Computed values

formula, space group, case, method, remark, conduction-band effective mass [m₀], measured
SnHg2Zn2S5, C2221, -, r²SCAN, -, 0.55, -
C6H3I3, P212121, under an applied pressure of 3 GPa, rev-vdW-DF2, -, 1.41, -
PbSrPBr, R3m, +0.5% axial strain in the [1-100] direction, r2SCAN+rVV10, -, 0.27, -
CdCN2, R-3m, -2.4% biaxial strain in the (0001) plane, GLLB-SC, -, 0.73, -
zinc orthosilicate-V, -, "biaxially strained by -3.6% in the (100) plane, cell otherwise fixed", GGA-PBEsol, -, 0.33, -
Ba2Ca2AsBiS, I4mm, -, GGA-PBEsol, -, 0.17, -
KNbI5Cl, P1, -, GGA-PBEsol, -, 1.04, -
potassium hexabromostannate(IV), I4/m, with the lattice vectors of K2GeBr6, LDA, -, 0.35, -
krypton, Fm-3m, under an applied pressure of 6 GPa, r²SCAN, -, 0.36, "Kr (solid, Fm-3m) at ambient pressure: electron mass 0.5 m_e (from Wannier series of methyl iodide impurity, impurity absorption spectra)"
LaCuF6, R-3m, -, GGA-PBEsol, doubtful, 1.04, -
monochlorogermane, Cmc21, under an applied pressure of 4 GPa, r2SCAN+D3(BJ), doubtful, 0.49, -
Be3CdHg3S7, R3m, +0.5% axial strain in the [0001] direction, GGA-PBEsol, doubtful: the gap is so narrow that the bands may be inverted, 0.08, -